Compound & System & Theory & Remark & Result \\
\hline
NH2 on NH-precovered Mo(110) (7.1 NH/nm²) & 1.12 nm² cell & rev-vdW-DF2 & the layer has a lower arrangement that the search missed; the search may have missed a lower arrangement of the layer & Bader charge on the adsorbate (net) -0.50 e; work function change upon adsorption, ΔΦ -0.18 eV; highest harmonic vibrational frequency of the adsorbate 3398 cm⁻¹ \\
HfCp(NMe2)3 adsorbed on α-cristobalite SiO2(101) with 2.4 OSiMe3 and 2.4 OH per nm² & coverage 0.61 per nm², intact & r²SCAN+rVV10 & distant slab atoms move, so it may depend on the cell's size; one of several forms of this termination & Bader charge on the adsorbate (net, positive for electron loss) 0.01 e; vacuum level shift ΔE_vac due to adsorption 0.09 eV \\
Ru(10-11) with adsorbed SiC(CH3)(NCH3)2 & - & rev-vdW-DF2 & - & Bader charge on the adsorbate (net) -0.24 e; ΔΦ (after minus before adsorption) at one adsorbate per 0.93 nm² -1.30 eV; highest harmonic vibrational frequency of the adsorbate 3049 cm⁻¹ \\
MoCl5 adsorbed on bare Rh(111) & coverage 1.01 per nm², intact & r²SCAN+rVV10 & the clean slab may have lower forms & Bader charge on the adsorbate (net, positive for electron loss) -0.73 e; adsorption-induced work function change 0.54 eV; adsorbate spin magnetic moment from Hirshfeld partitioning (absolute value) 1.29 μ_B \\
N2O adsorbed on hydroxylated m-HfO2(-111), 2.3 terminal + 2.3 bridging OH nm⁻² & coverage 0.76 per nm², intact & r²SCAN+rVV10 & - & Bader charge on the adsorbate (net, positive for electron loss) 0.00 e; vacuum level shift ΔE_vac due to adsorption -0.15 eV \\
BH3 adsorbed on Ir(111) precovered with 7.8 F per nm² & 1.03 nm² cell & rev-vdW-DF2 & - & Bader charge on the adsorbate (net) 0.17 e; work function change upon adsorption, ΔΦ -0.33 eV; highest harmonic vibrational frequency of the adsorbate 1818 cm⁻¹ \\